First-principles data

Calculations on LiCa2ScO4 (space group I4/mmm) with hybrid DFT (HSE06) yield a calculated direct gap E_g^dir of 5.47 eV. With HSE06+D3, we obtain for ordered HgI1.5Cl0.5 (space group C2) a calculated direct gap E_g^dir of 2.28 eV, a mass density of 6.34 g/cm^3 and an energy relative to the most stable decomposition products of 23 meV/atom. Calculations on Be2F7K3 (space group C2) with hybrid DFT (HSE06) yield a calculated direct gap E_g^dir of 9.39 eV. Calculations on Al3CoLi4O8 (space group R-3m) with hybrid DFT (HSE06) yield a calculated direct gap E_g^dir of 4.88 eV.